Computed values

transition-state theory on r²SCAN+rVV10 (no better than guessing on published processes) gives the initial uptake of bis(acetylacetonato)dioxomolybdenum with no inhibitor on amorphous MoO3 with 4.1 OH per nm² (a model of molybdenum's native oxide) versus amorphous Si3N4 with 4.3 NH2 and 4.3 NH per nm² (p$_{precursor}$ = 10 Pa) (remark: this method missed its lab check on sticking probabilities; first steps on ideal surfaces, not a film's selectivity; one patch of a glass that a learned potential made; the limits are for a further step that takes 1 s or no time; the slab has a lower form; this approach missed its lab check on selectivity; uptake on Si3N4 may be too low; uptake on oxidised Mo is rough) a lower limit of log10(uptake rate on oxidized Mo / uptake rate on Si$_{3}$N$_{4}$) at 250 °C of -8.2, a lower limit of log10(uptake rate on oxidized Mo / uptake rate on Si$_{3}$N$_{4}$) at 350 °C of -7.0, an upper limit of the common logarithm of the ratio of the uptake rate on oxidized molybdenum to that on Si$_{3}$N$_{4}$ at 250 °C of 2.2 and an upper limit of the common logarithm of the ratio of the uptake rate on oxidized molybdenum to that on Si$_{3}$N$_{4}$ at 350 °C of 0.5.